Simulation summary

Compound, Symmetry, System, Method, Remark, Result
monoclinic CoAl₂Si₂, C2/m, -, r2SCAN, -, lattice parameter a 8.425 angstrom; unit-cell edge length b 3.671 angstrom; c 9.071 angstrom; mass density 4.025 g/cm³; nearest-neighbor distance averaged over all atoms 2.347 angstrom; conventional-cell β 96.14 degrees
ScNiAlO4, Imma, "neutral Sc vacancy, 28-atom cell", r2SCAN, not the ground state, average nearest-neighbor outward relaxation at the defect site 0.094 angstrom; maximum host-atom displacement Δr_max 0.213 angstrom
tetragonal Sc₂VNi₉, P4/mmm, "niobium substitutional on vanadium, 1-in-4 replacement", N12, -, mean density of states in a window of roughly ±0.4 eV centred on EF 0.630 states/eV per atom
triclinic Cu₂ZnSiTe₂Se₂, P1, -, PBEsol, -, formation energy per atom -0.24 eV/atom
rhombohedral CaTiF₆, R3̄, "tantalum substitutional on titanium, 1-in-4 replacement", PBEsol, -, lattice parameter a 5.790 angstrom; c 14.32 angstrom; average distance from the dopant site to its 6 nearest neighbors 1.930 angstrom; relative change in volume per atom 0.692 %
monoclinic SnGe₈C, Cm, "neutral germanium vacancy (site 5 of 8), vs. pure elements, 30 atoms/cell", PBEsol, doubtful: the reference from which the result counts may be unsound, formation energy 0.13 eV
monoclinic Cd₂HgSe₂Te, Cm, "neutral tellurium-on-selenium antisite (next to 3 Cd and 1 Hg), 36-site supercell", sX-LDA, -, calculated largest energy gap near the Fermi level 0.580 eV; calculated energy gap between occupied and unoccupied states 0.580 eV
trigonal RhAuSn₂, P3̄m1, "(112̄0) facet, 10.4 Å slab", PBEsol, -, WF 4.58 eV
monoclinic Cs₄HClBr₂, P2/m, "neutral bromine-on-chlorine antisite, 32-site supercell", RS-DDH, -, calculated largest energy gap near the Fermi level 5.909 eV; calculated energy gap between occupied and unoccupied states 5.909 eV
tetragonal CaRhAl₅, P4/mmm, "lead substitutional on aluminum (12-fold site), 1-in-20 replacement", LDA, -, mean density of states in a window of roughly ±0.4 eV centred on EF 0.322 states/eV per atom
triclinic RbCl₃, P1̄, -, PBEsol, -, formation energy per atom -1.09 eV/atom
HfNiGe2, P4/nmm, "(100) surface, 9.5 Å film", HISS+SOC, -, WF 4.40 eV
trigonal Zn₆Se₅Te, P31m, -, HSE06, -, calculated Eg 2.24 eV
tetragonal BaMg₂Bi₂, I4/mmm, "(101) facet, 13.2 Å slab", r2SCAN, -, electron affinity χ 3.57 eV
orthorhombic PtSnTe, Pca2₁, "(100) facet, 13.0 Å slab", PBEsol, -, WF 4.60 eV
Ca2RhZn3, P63/mmc, "(10-10) surface, 4.6 Å film", r2SCAN, -, nearest-neighbor distance averaged over all atoms 2.721 angstrom; slab thickness between the outermost nuclei 3.307 angstrom; minimum distance between any two atoms 2.488 angstrom
Al4PAsSb2, P3m1, -, LDA, doubtful: the gap is so narrow that the bands may be inverted, mh* (harmonic average over directions) 0.254 mₑ
orthorhombic Pd₁₃Ag₃, Amm2, "copper substitutional on palladium (site 5 of 7), 1-in-26 replacement", r2SCAN, -, lattice parameter a 7.799 angstrom; unit-cell edge length b 7.920 angstrom; c 7.896 angstrom; average distance from the dopant site to its 12 nearest neighbors 2.749 angstrom; relative change in volume per atom -0.573 %
tetragonal Co₂CuAl₃, P4/mmm, "nickel substitutional on copper, 1-in-4 replacement", BLYP, -, mean density of states in a window of roughly ±0.4 eV centred on EF 0.429 states/eV per atom
orthorhombic MoPd₂, Cmcm, "(001) facet, 11.1 Å slab", PBEsol, -, WF 5.09 eV
rhombohedral ZrMoN₂, R3̄, -, LDA, -, mean density of states in a window of roughly ±0.4 eV centred on EF 0.309 states/eV per atom
monoclinic Na₅NpO₆, C2/m, "neutral sodium vacancy (site 2 of 3), 36-site supercell", PBEsol, -, net spin magnetisation per cell 0.984 μ_B; largest local spin magnetic moment μ_spin 0.080 μ_B
monoclinic BaAg₂SiSe₂Te₂, C2, "(100) facet, 3.7 Å slab", PBEsol, -, surface energy σ 0.26 J/m2
orthorhombic Lu₂TiO₅, Cmcm, "(001) facet, 15.4 Å slab", r2SCAN, -, electron affinity χ 1.12 eV
Rb2MgI4, I4/mmm, -, PBEsol, -, electron band mass 0.69 mₑ
chalcopyrite CuInSe₂, I4̄2d, "zinc substitutional on copper, 1-in-10 replacement", PET-OMAD-S+D3(BJ) (machine-learned potential), -, ΔE_sub -0.46 eV
tetragonal In₂GaPSb₂, I4̄m2, "(100) facet, 4.4 Å slab", HSE06, -, electron affinity χ 3.70 eV
tetragonal LaRhGa₆, P4/mmm, "neutral argon at an interstitial site, vs. pure elements, 32 atoms/cell", HSE06, doubtful: it includes the strain energy of another functional's geometry, formation energy 6.17 eV
trigonal ThNiAl, P31m, "lead substitutional on aluminum, 1-in-9 replacement", r2SCAN+rVV10+SOC, -, mean density of states in a window of roughly ±0.4 eV centred on EF 0.535 states/eV per atom
TaPt, Pmma, -, PBEsol, -, transverse acoustic velocity vT in polycrystalline form 2.471 km/s; Debye temperature derived from elastic moduli 326.9 K
orthorhombic V₅Au, Cmmm, "(100) facet, 6.5 Å slab", r2SCAN, -, WF 4.85 eV
trigonal Y₂CF₂, P3̄m1, "(112̄0) facet, 10.9 Å slab", r2SCAN, -, electron affinity χ 1.65 eV